Calculated properties

Calculations on NiAu2 [Cmcm] with DFT-LDA (remark: doubtful: it includes the strain energy of another functional's geometry) yield an energy of formation of 0.12 eV/atom.
With TM, we obtain for PdTe5 [C2/m, #12] an energy of formation of -0.13 eV/atom.